DFT results

crystal, space group, system, theory, theoretical widest gap near the Fermi level [eV], theoretical gap between filled and empty levels [eV]
thortveitite-type yttrium disilicate, -, "Al dopant on a Si site, 25% Al substitution", DFT-r2SCAN, 5.233, 0.000
HfZrO₄ (HZO), I4₁/a, -, HSE06@PBE, 6.296, 6.296